## Pd6CuAl2 (Fmmm), (001) surface, 18.2 Å film
GGA-PBEsol results
γ_surf: 1.77 J m⁻²

## Mg2Ir5GaB2 (P4/mbm)
r²SCAN results
N(E) within ~0.4 eV of EF: 0.264 states/eV per atom

## WNi8 (I4/mmm)
GGA-PBEsol results
remark: without LO-TO splitting
ω_max(Γ): 299 cm^-1

## InAl5P3As3 (P3m1), Sn_{Al} center (site 4 of 5), 6.67% Sn substitution
rMGGAC results
remark: doubtful: the run may have ended in a false, metastable or unconverged electronic or spin state
N(E) within ~0.4 eV of EF: 0.148 states/eV per atom